* ZrO2 (zirconium oxide) (P4_2/nmc): GGA-PBEsol highest Gamma-point phonon wavenumber of the calculated cell 683.2 1/cm